First-principles data

DFT-HSE06 gives a (210) slab of ZnGeN2 [P21/c, #14] (N termination above GeN (out of ZnGeN2), Zn (out of ZnGe), Ge (out of ZnGe), ZnN (out of ZnGeN2) and N, from the bulk band edges) an ionization energy of 7.53 eV.

r²SCAN with HSE06 band edges gives interstitial S in AgIn5S8 [F-43m] (in the growth that favours it most) a formation energy with Fermi level at valence band top (charge +4) of 0.65 eV, a formation energy with Fermi level at valence band top (charge +3) of 0.35 eV, a formation energy with Fermi level at valence band top (charge +1) of 0.79 eV, a formation energy with Fermi level at valence band top (charge 0) of 1.36 eV and a formation energy with Fermi level at valence band top (charge -1) of 3.23 eV.

r²SCAN+U+rVV10 predicts that MnGeI4 [C2/m] has a calculated layer band gap of 2.73 eV, a calculated layer least direct gap of 2.84 eV and a calculated layer band gap with spin-orbit coupling of 2.65 eV.

DFT-r2SCAN predicts that a (001) slab of Mn2Ga2Ge [C2/m, #12] (Ga termination above Mn) has a work function of 4.43 eV.

DFT-r2SCAN predicts that a (121) slab of Y3Ag4Sn4 [Immm, #71] (Ag termination above Sn) has a work function of 4.15 eV.

r²SCAN with HSE06 band edges predicts that magnesium replacing yttrium (Mg_{Y}) in delafossite YCuO2 [R-3m, #166] (in the growth that favours it most) (remark: further charges may be stable) has a formation energy with Fermi level in mid gap of 0.15 eV.

r²SCAN with HSE06 band edges gives the oxygen vacancy (V_{O}) in Mg3ZnO4 [Pm-3m, #221] (site 3d at 0.5 0 0, in the growth that favours it most) (remark: further charges may be stable) a formation energy with Fermi level at valence band top (charge +2) of -1.67 eV, a formation energy with Fermi level at valence band top (charge +1) of 0.29 eV and a formation energy with Fermi level at valence band top (charge 0) of 2.81 eV.

DFT-r2SCAN predicts that a neutral Co vacancy in CrCoSi [Pnma] (Co-rich) has a formation energy of 2.19 eV.

r²SCAN with HSE06 band edges gives the sulfur vacancy (V_{S}) in Ca2SiS4 [Pnma, #62] (site 8d at 0.17 0.54 0.27) (remark: further charges may be stable) a unpaired electrons (charge +2) of 0.00, a unpaired electrons (charge +1) of 1 and a unpaired electrons (charge 0) of 0.00.

r²SCAN with HSE06 band edges gives P vacancy in Be2Si2As3P [C2] an emission width at 300 K (hole capture at charge 0) of 0.22 eV.

DFT-r2SCAN gives a pair made of the oxygen vacancy and the oxygen vacancy (V_{O}–V_{O}) in zircon (ZrSiO4) a binding energy (positive if they attract) (v_O(+2) + v_O(+2) → v_O–v_O(+4)) of 1.02 eV, a binding energy (positive if they attract) (v_O(0) + v_O(+1) → v_O–v_O(+1)) of 1.21 eV, a binding energy (positive if they attract) (v_O(0) + v_O(0) → v_O–v_O(0)) of 0.35 eV, a binding energy (positive if they attract) (v_O(-1) + v_O(-1) → v_O–v_O(-2)) of 0.45 eV and a binding energy (positive if they attract) (v_O(-2) + v_O(-1) → v_O–v_O(-3)) of 0.24 eV.

r²SCAN+rVV10 gives Nb2IrS6 [C2/m, #12] an exfoliation energy of 23.9 meV/Å², an exfoliation energy of 77 meV/atom, a layer states at Fermi level of 0.27 per eV per atom, a layer work function of 6.04 eV and a layer thickness between outermost nuclei of 3.66 Å.